Computed values

According to DFT (PBEsol), USbTe [#129] has a ΔEf of -0.5 eV atom⁻¹.
According to r2SCAN meta-GGA, Sc5Sb4Se [#87] has a ΔEf of -1.3 eV atom⁻¹.
According to r2SCAN+D3(BJ), V2Ru [#164] has a ΔEf of -0.3 eV atom⁻¹.
At the OFR2 level, Ti3TaIn2 [P4/mmm] (remark: doubtful: it includes the strain energy of another functional's geometry) shows a ΔEf of -0.2 eV atom⁻¹.
According to r2SCAN meta-GGA, B19 TiAu [Pmma] has a ΔEf of -0.5 eV atom⁻¹.
According to MACE-MPA-0+D3(BJ) (machine-learned potential), ZnSiO3 [#160] has a ΔEf of -2.2 eV atom⁻¹. Measurements on ZnSiO3 (phase not stated) find a formation enthalpy of -1260 kJ/mol (298 K).
According to HSE06 hybrid DFT, Ti3ZnN [#194] (remark: doubtful: it includes the strain energy of another functional's geometry) has a ΔEf of -0.9 eV atom⁻¹.
At the r2SCAN meta-GGA level, Y3Mn4Sn4 [#71] shows a ΔEf of -0.5 eV atom⁻¹.
At the DFT (PBEsol) level, Sn6Se5 [#12] shows a ΔEf of -0.3 eV atom⁻¹.
At the r2SCAN meta-GGA level, Ir7NiSn4 [#12] shows a ΔEf of 0.0 eV atom⁻¹.
At the DFT-LDA level, Ru2Ni3Si5 [#65] (remark: doubtful: it includes the strain energy of another functional's geometry) shows a ΔEf of -0.5 eV atom⁻¹.
According to mBEEF, YSc2In3Te6 [C2/m] has a ΔEf of -1.0 eV atom⁻¹.
According to vdW-DF-cx, Ta2V3Sn [#194] has a ΔEf of -0.1 eV atom⁻¹.
According to DFT (PBEsol), AgHg2TlS4 [#121] has a ΔEf of -0.2 eV atom⁻¹.
At the DFT-LDA level, YTi6Sn4 [#166] (remark: doubtful: it includes the strain energy of another functional's geometry) shows a ΔEf of -0.5 eV atom⁻¹.
At the DFT (PBEsol) level, Y2Cu2Ga [#65] shows a ΔEf of -0.4 eV atom⁻¹.
At the r2SCAN-L level, Hf4PdPtNi2Si4 [#6] shows a ΔEf of -0.8 eV atom⁻¹.
At the DFT (PBEsol) level, Cu4Al2InBS8 [#5] shows a ΔEf of -0.6 eV atom⁻¹.
At the r2SCAN meta-GGA level, KTl2AgH4 [Imm2] shows a ΔEf of 0.1 eV atom⁻¹.
According to DFT (PBEsol), Nb3MoIr6Co6 [Imm2] has a ΔEf of -0.4 eV atom⁻¹.
At the DFT (PBEsol) level, Ti2VO4 [#43] shows a ΔEf of -2.7 eV atom⁻¹.
According to rMS-RPBEl, a freestanding sheet of Ta5Te2 [#139] (1 ML) (remark: doubtful: it includes the strain energy of another functional's geometry) has a ΔEf of -0.2 eV atom⁻¹.
At the PET-OMAD-S (machine-learned potential) level, In2ZrSe3 [#11] (remark: doubtful: it includes the strain energy of another functional's geometry) shows a ΔEf of -0.8 eV atom⁻¹.
At the TPSS level, triclinic La2W2O9 (remark: doubtful: it includes the strain energy of another functional's geometry) shows a ΔEf of -2.8 eV atom⁻¹. When it is measured, the formation enthalpy is -3707 kJ/mol.
According to DFT-LDA, Y3AuZn2Al2Ga [#38] (remark: doubtful: it includes the strain energy of another functional's geometry) has a ΔEf of -0.6 eV atom⁻¹.
At the DFT (PBEsol) level, Sn3PtS7Te [#160] shows a ΔEf of -0.4 eV atom⁻¹.
At the DFT-LDA level, Zr2Pd2AlSb [#122] (remark: doubtful: it includes the strain energy of another functional's geometry) shows a ΔEf of -0.8 eV atom⁻¹.
According to HSE06 hybrid DFT, Ba2SiSe4 [P21/m] has a ΔEf of -1.7 eV atom⁻¹.
At the DFT-LDA level, In2GaAlSe6 [#15] (remark: doubtful: it includes the strain energy of another functional's geometry) shows a ΔEf of -0.5 eV atom⁻¹.
At the rev-vdW-DF2 level, a freestanding sheet of Hf2ZrS4Te2 [#12] (1 ML) (remark: doubtful: it includes the strain energy of another functional's geometry) shows a ΔEf of -1.4 eV atom⁻¹.
According to PET-MAD-S 1.6 (machine-learned potential), Hg3STe2 [Imm2] has a ΔEf of -0.2 eV atom⁻¹.
According to SevenNet-l3i5 (machine-learned potential), V3Mo8 [C2/m] has a ΔEf of -0.1 eV atom⁻¹.